Mg5Nb3N8 (space group R-3m) by DFT (r2SCAN) → reflectivity (450 nm) 30 %, reflectivity (550 nm) 27 %, reflectivity (633 nm) 24 %, reflectivity (650 nm) 23 %